Crystal	Space group	Case	Method	Remark	Result
orthorhombic platinum monogermanide	Pnma	on the lattice of NiGe	GGA-PBE	-	mean distance to the nearest neighbour 2.419 Å; mean distance from the Pt site to its 10 nearest neighbours 2.591 Å
rhombohedral Fe3PbSn intermetallic	R-3m	+5.4% shear strain between [0001] and [1-100]	GGA-PBE	-	mean distance to the nearest neighbour 2.593 Å; shortest distance from Fe to its first shell of neighbours 2.496 Å; longest distance from Fe to its first shell of neighbours 2.936 Å
trigonal Ga2Cu intermetallic	P-3m1	on the lattice of Al2Cu	GGA-PBE	-	mean distance to the nearest neighbour 2.575 Å; mean distance from the Ga site to its 12 nearest neighbours 2.782 Å
germanium monosulfide	-	two-dimensional (2D) nanosheet, +1.5% biaxial strain in its plane	GGA-PBE	-	mean distance to the nearest neighbour 2.420 Å; height between the outermost atoms 2.555 Å; shortest distance from Ge to its first shell of neighbours 2.420 Å; longest distance from Ge to its first shell of neighbours 2.482 Å
tetragonal lead titanate	-	+1.6% uniaxial strain along [110], other dimensions held	GGA-PBEsol	-	mean distance to the nearest neighbour 2.003 Å; shortest distance from Ti to its first shell of neighbours 1.770 Å; longest distance from Ti to its first shell of neighbours 1.983 Å
layered perovskite potassium tetrafluoronickelate(II)	-	+2.25% shear strain between [100] and [001]	GGA-PBEsol	-	mean distance to the nearest neighbour 2.169 Å; shortest distance from Ni to its first shell of neighbours 1.988 Å; longest distance from Ni to its first shell of neighbours 1.992 Å
hcp titanium	-	+1.5% uniaxial strain along [1-100], other dimensions held	GGA-PBE	-	mean distance to the nearest neighbour 2.878 Å; shortest distance from Ti to its first shell of neighbours 2.878 Å; longest distance from Ti to its first shell of neighbours 2.971 Å
monoclinic indium gallium aluminum nitride (InGa2Al3N6)	Cm	+4.5% shear strain between [010] and [100]	GGA-PBE	-	mean distance to the nearest neighbour 1.936 Å; shortest distance from In to its first shell of neighbours 2.100 Å; longest distance from In to its first shell of neighbours 2.152 Å
chalcopyrite lithium indium telluride	-	+4.5% biaxial strain in the (001) plane, other dimensions held	GGA-PBE	-	mean distance to the nearest neighbour 2.879 Å; shortest distance from In to its first shell of neighbours 2.868 Å; longest distance from In to its first shell of neighbours 2.868 Å
trigonal hafnium zirconium titanium nitride (HfZrTiN3)	P3m1	+2.4% biaxial strain in the (0001) plane, other dimensions held	r²SCAN	-	mean distance to the nearest neighbour 2.235 Å; shortest distance from N to its first shell of neighbours 2.191 Å; longest distance from N to its first shell of neighbours 2.352 Å
ZrCl	-	sheet, +0.8% biaxial strain in its plane	GGA-PBEsol	-	mean distance to the nearest neighbour 2.610 Å; height between the outermost atoms 5.779 Å; shortest distance from Cl to its first shell of neighbours 2.610 Å; longest distance from Cl to its first shell of neighbours 2.610 Å
tetragonal potassium tetrafluorogallate	I4/mcm	on the lattice of KAuF4	GGA-PBE	doubtful	mean distance to the nearest neighbour 2.007 Å; mean distance from the Ga site to its 4 nearest neighbours 1.838 Å
ZnSc2PbO6	P-6m2	on the lattice of ZnIn2PbO6	GGA-PBE	-	mean distance to the nearest neighbour 2.109 Å; mean distance from the Sc site to its 7 nearest neighbours 2.345 Å
cobalt(II) bromide	-	two-dimensional (2D) nanosheet	GGA-PBEsol	-	mean distance to the nearest neighbour 2.527 Å; height between the outermost atoms 2.852 Å; lattice constant a 3.613 Å; mean distance from the Co site to its 6 nearest neighbours 2.527 Å
monoclinic vanadyl phosphate	C2/m	+3% shear strain between [010] and [100]	GGA-PBEsol	-	mean distance to the nearest neighbour 1.551 Å; shortest distance from O to its first shell of neighbours 1.540 Å; longest distance from O to its first shell of neighbours 1.567 Å
tetragonal BST50	P4mm	+1.6% uniaxial strain along [110], other dimensions held	GGA-PBEsol	-	mean distance to the nearest neighbour 2.092 Å; shortest distance from Sr to its first shell of neighbours 2.708 Å
monoclinic PtHfS2Se2	Pm	+2.25% shear strain between [010] and [100]	PBE+D3(BJ)	-	mean distance to the nearest neighbour 2.478 Å; shortest distance from Se to its first shell of neighbours 2.527 Å; longest distance from Se to its first shell of neighbours 2.723 Å
monoclinic titanium niobium nitride (Ti4NbN5)	C2/m	+2% uniaxial strain along [100], other dimensions held	GGA-PBE	-	mean distance to the nearest neighbour 2.125 Å; shortest distance from Nb to its first shell of neighbours 2.187 Å; longest distance from Nb to its first shell of neighbours 2.208 Å
tungsten disulfide	-	two-dimensional (2D) nanosheet, +1% uniaxial strain along a shortest lattice vector, other dimensions held	r²SCAN	-	mean distance to the nearest neighbour 2.408 Å; height between the outermost atoms 3.107 Å; shortest distance from W to its first shell of neighbours 2.408 Å; longest distance from W to its first shell of neighbours 2.415 Å
monoclinic bismuth phosphide (BiP6)	C2/m	+1.5% uniaxial strain along [001], other dimensions held	GGA-PBEsol	-	mean distance to the nearest neighbour 2.354 Å; shortest distance from P to its first shell of neighbours 2.231 Å; longest distance from P to its first shell of neighbours 2.904 Å
PbVGe2	R3m	on the lattice of PbSiGe2	GGA-PBE	-	mean distance to the nearest neighbour 2.777 Å; mean distance from the V site to its 4 nearest neighbours 2.683 Å
molybdenum diselenide	-	two-dimensional (2D) nanosheet, -0.5% biaxial strain in its plane	GGA-PBEsol	-	mean distance to the nearest neighbour 2.512 Å; height between the outermost atoms 3.341 Å; shortest distance from Se to its first shell of neighbours 2.512 Å; longest distance from Se to its first shell of neighbours 2.512 Å
trigonal gold lead hafnium oxide (Au2PbHfO4)	P-3m1	on the lattice of Ag2PbHfO4	GGA-PBEsol	-	mean distance to the nearest neighbour 2.068 Å; mean distance from the Au site to its 2 nearest neighbours 2.019 Å
zinc tungstate	-	two-dimensional (2D) nanosheet, +1% biaxial strain in its plane	GGA-PBEsol	-	mean distance to the nearest neighbour 1.858 Å; height between the outermost atoms 4.376 Å; shortest distance from Zn to its first shell of neighbours 1.962 Å; longest distance from Zn to its first shell of neighbours 1.992 Å